Calculated properties

## CaAgCuCl4 [Cm]
r²SCAN results
formation enthalpy: -1.5 eV per atom

## tetragonal Sr2N2S [I4_1/amd]
r²SCAN results
formation enthalpy: -1.4 eV per atom

## CoNi8Si2 [Immm]
r²SCAN results
formation enthalpy: -0.3 eV per atom

## rhombohedral Ti2MnFe3 [R-3m]
r²SCAN results
formation enthalpy: -0.2 eV per atom

## monoclinic Cd2BeTe3 [Cc]
r²SCAN+rVV10 results
formation enthalpy: -0.5 eV per atom

## orthorhombic HfGeF8 [Pbcm]
r²SCAN+rVV10 results
formation enthalpy: -3.3 eV per atom

## tetragonal Al2TiS4 [P4_122], no spin
r²SCAN+rVV10 results
formation enthalpy: -1.3 eV per atom

## orthorhombic Mn3Al2B3 [Cmcm]
r²SCAN results
formation enthalpy: -0.4 eV per atom

## tetragonal V2RuAg [P4/nmm]
r²SCAN results
formation enthalpy: -0.1 eV per atom

## orthorhombic NbN2 [Immm]
r²SCAN results
formation enthalpy: -0.7 eV per atom

## rhombohedral GeTe [R3m]
vdW-DF-cx results
formation enthalpy: 0.0 eV per atom
expt.: GeTe (trigonal, R3m): formation enthalpy -48.5 kJ/mol, or -0.251 eV/atom (298 K)

## Ti2MnFeRuCu [P4/nmm]
r²SCAN results
formation enthalpy: -0.4 eV per atom

## Cu2Ge2MoTe5 [P-1]
r²SCAN+rVV10 results
formation enthalpy: -0.1 eV per atom

## triclinic CuCoB2O5 [P-1]
r²SCAN+U results
formation enthalpy: -1.9 eV per atom

## triclinic CuGaMoO5 [P-1]
r²SCAN results
formation enthalpy: -1.8 eV per atom

## monoclinic Ca4TiO5 [C2/m]
r²SCAN+U results
formation enthalpy: -3.1 eV per atom

## LaVAl2 [R-3m]
r²SCAN results
formation enthalpy: -0.4 eV per atom

## orthorhombic Ca3GeS5 [Pnma]
r²SCAN results
formation enthalpy: -1.7 eV per atom

## monoclinic Sc4FeBe [P2/m]
r²SCAN results
formation enthalpy: 0.0 eV per atom

## monoclinic CuSc2O4 [C2/c]
r²SCAN+rVV10 results
formation enthalpy: -3.0 eV per atom

## monoclinic Bi2Ge2S5 [Pm]
r²SCAN+rVV10 results
formation enthalpy: -0.3 eV per atom

## orthorhombic ZrFeSi [Pnma], no spin
r²SCAN results
formation enthalpy: -0.6 eV per atom

## rhombohedral MoSe [R-3m]
r²SCAN+rVV10 results
formation enthalpy: -0.2 eV per atom
expt.: Mo6Se6 (phase not stated): formation enthalpy -478.4 kJ/mol (298 K, fluorine combustion calorimetry)

## orthorhombic SrMgPF [Cmcm]
r²SCAN results
formation enthalpy: -2.1 eV per atom

## orthorhombic Be2AlPN4 [Pmn2_1]
r²SCAN results
formation enthalpy: -1.3 eV per atom

## AlSnN [Pmn21]
r²SCAN+rVV10 results
formation enthalpy: -0.9 eV per atom

## orthorhombic Fr5InTe4 [I222]
r²SCAN+rVV10 results
formation enthalpy: -1.1 eV per atom

## CuZr2MoN4 [P63/mmc]
r²SCAN results
formation enthalpy: -0.9 eV per atom

## orthorhombic MgFeGa [Cmcm]
r²SCAN results
formation enthalpy: -0.1 eV per atom

## tetragonal Sr2ZnO2(SeO4) [I4/mcm]
r²SCAN results
formation enthalpy: -2.0 eV per atom

## orthorhombic Ba3SnO [Cmcm]
r²SCAN results
formation enthalpy: -1.4 eV per atom

## tetragonal SrMgFe2 [I4/mmm]
r²SCAN results
formation enthalpy: 0.2 eV per atom